Simulation summary

[HSE06] KNaPrNbO5 [P4/nmm], (101) surface, ending in Na over 2 O, from the bulk band edges (remark: 4f levels left out): ionization potential = 5.17 eV
[r²SCAN+rVV10] PtNb8S20(101) surface [C2/m, monoclinic], terminated by S over 3 S: outer atoms move out from slab middle (S) = 0.19 Å
[r²SCAN] Sc3AlO(010) surface [Cmcm, orthorhombic], terminated by half a layer of O over Sc: work function = 3.19 eV
[HSE06] SrMgB2O5 [P21/c, monoclinic], N_O, Wyckoff position 4e at (0.28, 0.08, 0.55): transition level above valence band (+1/0) = 0.87 eV, transition level below conduction band (+1/0) = 5.75 eV, transition level above valence band (0/-1) = 2.40 eV, transition level below conduction band (0/-1) = 4.22 eV